DFT (r2SCAN) gives PtAlSi (P4/nmm) a density of 8.479 g/cm³, a mean distance to the nearest neighbour of 2.497 Å, a lattice constant a of 4.148 Å, a lattice constant c of 5.694 Å and a mean distance from the Al site to its 10 nearest neighbours of 2.774 Å.

PET-OMat-S (machine-learned potential) predicts that NbPt4Zn3 (I4/mmm, #139) has a transverse speed of sound in a polycrystal of 1.827 km/s and an elastic Debye temperature of 247.4 K.

hybrid DFT (HSE06) gives AlCu2InSe4 (I-4, #82) a calculated band gap of 1.50 eV.

WC gives Cu3Mg2W (P4/mmm, #123) (in the Mg2WRh3 lattice) a density of states within about 0.2 eV of the Fermi level of 0.426 states/eV per atom.

DFT (LDA) gives Cu3Hg2S5 (R3m, #160) a formation energy of -0.18 eV per atom.

PET-MAD-S 1.6 (machine-learned potential) gives CaSnZn (F-43m, #216) a longitudinal speed of sound in a polycrystal of 4.068 km/s, a transverse speed of sound in a polycrystal of 2.369 km/s and an elastic Debye temperature of 268.9 K.

TPSS gives LiCuInGaTe4 (I-4) a calculated band gap of 0.93 eV.

DFT-PBEsol gives NiRh2Zn3 (P4/mmm, #123) a lowest optical phonon at the zone centre (negative if imaginary) of 110.7 cm⁻¹, a resistivity from phonons at 300 K (in the basal plane) of 5.188 μΩ cm, a resistivity from phonons at 300 K (along c) of 7.382 μΩ cm, an electron-phonon coupling constant λ of 0.134 and an electrons' mean free path at 300 K of 19.22 nm.

DFT-PBEsol gives HfPtSi (P63mc, #186) a longitudinal speed of sound in a polycrystal of 4.579 km/s, a transverse speed of sound in a polycrystal of 2.419 km/s and an elastic Debye temperature of 315.9 K.

DFT-PBEsol gives CCd2 (Fm-3m, #225) a density of states within about 0.4 eV of the Fermi level of 0.138 states/eV per atom and a highest zone-centre vibration of the computed cell of 374.5 cm⁻¹.

DFT-PBEsol gives KBiF4 (P4/mmm) a shear modulus (Hill average) of 28.41 GPa, a Young's modulus (Hill average) of 73.70 GPa, an elastic constant C11 of 124.2 GPa, an elastic constant C12 of 48.00 GPa and an elastic constant C13 of 33.19 GPa.

BLYP gives PdPt (P63/mmc, #194) a density of states within about 0.2 eV of the Fermi level of 2.150 states/eV per atom and a mean Fermi velocity of 2.606 10⁵ m/s.